Simulation summary

NaBaLaBr₆ (P3, #143) | DFT (PBEsol) | elastic constant C33: 44.43 GPa | elastic constant C44: 19.28 GPa | Poisson's ratio (Hill average): 0.302 | longitudinal speed of sound in a polycrystal: 3.203 km/s | transverse speed of sound in a polycrystal: 1.705 km/s | elastic Debye temperature: 183.5 K
RuIn₃ (P4₂/mnm, #136) | PET-OMat-S (machine-learned potential) | energy of formation: -0.15 eV/atom
Rb2LaYO4 (P2/m) | r2SCAN meta-GGA | energy of formation: -2.88 eV/atom
MnAlSn (Pnma, #62), ε_biax = +1.6% in the (001) plane | PET-OMat-S (machine-learned potential) | lowest optical phonon at the zone centre (negative if imaginary): 84.18 cm⁻¹